Computed values

Crystal	Symmetry	Case	Theory	V/N [Å³ per atom]
Na2InGaTe4	I-42m	-	DFT-HSE06	36
Lu6Se5	C2/m	-0.8% biaxial strain in the (001) plane	DFT-PBEsol	22